When Ag2NiFeF7 (Imma) is calculated with r2SCAN+U, the site-resolved magnetic moment (Ni) is -1.73 μB and the site-resolved magnetic moment (Fe) is 4.06 μB.

When monoclinic Ag₂IrF₆ (C2/m) is calculated with r2SCAN meta-GGA, the site-resolved magnetic moment (Ir) is 0.49 μB.

We ran r2SCAN+U+rVV10 on WTeCl9 (P-1) and found that its site-resolved magnetic moment (W) is 0.61 μB.

When monoclinic K₂CoP₄O₁₂ (Cc) is calculated with r2SCAN+U, the site-resolved magnetic moment (Co) is 2.64 μB.

When monoclinic NiRh₆Zn (C2/m) is calculated with r2SCAN meta-GGA, the site-resolved magnetic moment (Ni) is 0.92 μB.

When Ta2MnCo9 (P4/mmm) is calculated with r2SCAN meta-GGA, the site-resolved magnetic moment (Ta) is -0.28 μB and the site-resolved magnetic moment (Mn) is 3.52 μB.

When monoclinic RbLiPuCl₅ (C2/c) is calculated with r2SCAN+rVV10, the site-resolved magnetic moment (Pu) is 4.71 μB.

We ran r2SCAN+rVV10 on monoclinic Rb₂UPu₂Se₆ (C2/m) and found that its site-resolved magnetic moment (U) is 2.03 μB and its site-resolved magnetic moment (Pu) is 4.82 μB.

When Sr2GdIrO6 (C2/m) is calculated with r2SCAN meta-GGA, the site-resolved magnetic moment (Gd) is 6.81 μB and the site-resolved magnetic moment (Ir) is -0.85 μB.

When orthorhombic BaCa₃Rh (Pmma) is calculated with r2SCAN meta-GGA, the site-resolved magnetic moment (Ba) is 0.10 μB and the site-resolved magnetic moment (Rh) is 0.08 μB.

We ran r2SCAN+U on KLi6WO6 (R-3m) and found that its site-resolved magnetic moment (W) is 0.48 μB.

When Li4GaRhO6 (C2) is calculated with r2SCAN meta-GGA, the site-resolved magnetic moment (Rh) is 0.90 μB.

When tetragonal MnCoRh₄Ga₂ (P4/mmm) is calculated with r2SCAN meta-GGA, the site-resolved magnetic moment (Mn) is 3.87 μB, the site-resolved magnetic moment (Co) is 2.30 μB and the site-resolved magnetic moment (Rh) is 0.50 μB.

When cubic FeCo₂Ir (Fm3̄m) is calculated with r2SCAN meta-GGA, the site-resolved magnetic moment (Fe) is 3.12 μB, the site-resolved magnetic moment (Co) is 2.14 μB and the site-resolved magnetic moment (Ir) is 0.93 μB.

When cubic ScNi₅ (F4̄3m) is calculated with r2SCAN meta-GGA, the site-resolved magnetic moment (Sc) is -0.13 μB.

When tetragonal VFePd₆ (P4/mmm) is calculated with r2SCAN meta-GGA, the site-resolved magnetic moment (V) is 1.55 μB and the site-resolved magnetic moment (Fe) is 3.62 μB.

We ran r2SCAN+U on double perovskite LiLa₂MoO₆ and found that its site-resolved magnetic moment (Mo) is 0.51 μB.

We ran r2SCAN meta-GGA on U2C2S (C2/c) and found that its site-resolved magnetic moment (C) is 0.00 μB.

When triclinic Fe₂Ni₇Zn₂ (P1̄) is calculated with r2SCAN meta-GGA, the site-resolved magnetic moment (Fe) is 2.94 μB and the site-resolved magnetic moment (Zn) is -0.04 μB.

When rhombohedral Sc₃Fe₇Ga₂ (R3̄m) is calculated with r2SCAN meta-GGA, the site-resolved magnetic moment (Ga) is -0.12 μB.

When hexagonal Na₅V₃Cl₁₂ (P6̄2m) is calculated with r2SCAN+U, the site-resolved magnetic moment (V) is 2.27 μB.

When rhombohedral GaCrV₃Se₈ (R3m) is calculated with r2SCAN meta-GGA, the site-resolved magnetic moment (Cr) is 2.91 μB and the site-resolved magnetic moment (V) is 1.68 μB.

When orthorhombic HfVGa (Imma) is calculated with r2SCAN meta-GGA, the site-resolved magnetic moment (Hf) is 0.15 μB.

We ran r2SCAN+rVV10 on TlAg3MnSe4 (P-43m) and found that its site-resolved magnetic moment (Tl) is -0.06 μB, its site-resolved magnetic moment (Ag) is -0.06 μB, its site-resolved magnetic moment (Mn) is 3.63 μB and its site-resolved magnetic moment (Se) is -0.12 μB.

We ran r2SCAN meta-GGA on orthorhombic HfNiRhPt (Pmmm) and found that its site-resolved magnetic moment (Hf) is -0.06 μB, its site-resolved magnetic moment (Ni) is 0.53 μB, its site-resolved magnetic moment (Rh) is 0.21 μB and its site-resolved magnetic moment (Pt) is 0.10 μB.

We ran r2SCAN meta-GGA on cubic Ti₆SnBi (Pm3̄) and found that its site-resolved magnetic moment (Ti) is 0.72 μB, its site-resolved magnetic moment (Sn) is -0.06 μB and its site-resolved magnetic moment (Bi) is -0.04 μB.

We ran r2SCAN meta-GGA on hexagonal CrFeIr₆ (P6̄m2) and found that its site-resolved magnetic moment (Cr) is 1.97 μB.

We ran r2SCAN meta-GGA on rhombohedral Y₂Ti₂Co₁₅ (R3̄m) and found that its site-resolved magnetic moment (Y) is -0.24 μB and its site-resolved magnetic moment (Ti) is -0.75 μB.

When tetragonal Ag₂AlSnSe₄ (I4̄) is calculated with r2SCAN+rVV10, the site-resolved magnetic moment (Sn) is 0.11 μB and the site-resolved magnetic moment (Se) is 0.09 μB.

When orthorhombic Mn₂OF₃ (Imma) is calculated with r2SCAN+U, the site-resolved magnetic moment (O) is -0.05 μB.

We ran r2SCAN+U on trigonal RbSrUCl₆ (P3̄1c) and found that its site-resolved magnetic moment (U) is 2.72 μB.

When cubic K₆MnF₈ (Fm3̄m) is calculated with r2SCAN+U, the site-resolved magnetic moment (Mn) is 4.29 μB.